Within r²SCAN+rVV10, hexagonal YCuO2(11-22) on zinc-blende AlSb(100) is found to have a work of separation per unit area of 1.94 J m-2, a minimum interfacial distance of 1.71 Å and an interface dipole (ID) of -1.10 eV.
Pm-3m MgAg(110) on R-3m YOF(0001) was studied in r²SCAN+rVV10 (remark: this method failed a lab check: work of separation), where its work of separation per unit area equals 0.51 J m-2.
the CuZn(110)–fluorite-type BaF2(111) interface was studied in r²SCAN+rVV10 (remark: this method failed a lab check: a work of adhesion's change between two substrates), where its interface separation energy equals 0.41 J m-2, its adhesion work (no more than twice the surface energy of the metal) equals 0.41 J m-2 and its Young contact angle θY equals 138 degrees.
Within r²SCAN+rVV10, Fm-3m TaC(100) on I4/m Nb5Te4(110) is found to have a work of separation per unit area of 0.92 J m-2, a minimum interfacial distance of 2.16 Å and a work function of TaC minus that of Nb5Te4 of -0.13 eV.
Within r²SCAN+rVV10, orthorhombic PdSi(011) on rhombohedral Sb(0001) is found to have a work of separation per unit area of 0.89 J m-2, a minimum interfacial distance of 2.61 Å and a work function of PdSi minus that of Sb of 0.54 eV.
Within r²SCAN+rVV10, cubic TiC(100) on bcc Nb(100) is found to have a work of separation per unit area of 3.71 J m-2, a minimum interfacial distance of 2.23 Å and a work function of TiC minus that of Nb of 0.87 eV.
orthorhombic Sn2S3(001) on trigonal CaMg2As2(0001) was studied in r²SCAN+rVV10, where its work of separation per unit area equals 0.49 J m-2, its minimum interfacial distance equals 2.51 Å and its interface dipole (ID) equals 0.84 eV.
I41/amd TiO2(112) on Cm AlGa3N4(010) [wurtzite (11-20)] was studied in r²SCAN+rVV10, where its work of separation per unit area equals 2.30 J m-2, its minimum interfacial distance equals 1.75 Å and its interface dipole (ID) equals 1.02 eV.